Task: estimate the DFT-r2SCAN result for TiGe₃N₅ (space group R3̄m).
Answer: energy above the convex hull of competing phases 98 meV per atom and atomisation energy per atom 4.94 eV/atom